First-principles data

- TiN(111) with a full monolayer of O at the next-layer N lattice sites and 1/3 ML H bonded to O, reaction O-H* + MoO2(acac)2 → O-MoO2(acac)* + Hacac (MoO2(acac)2 = bis(acetylacetonato)dioxomolybdenum), simulation cell cross-section 1.62 nm²: rev-vdW-DF2//r2SCAN+rVV10 (remark: not checked against measurements; other bonds change too) reaction energy from the separated reactants to the separated products 0.01 eV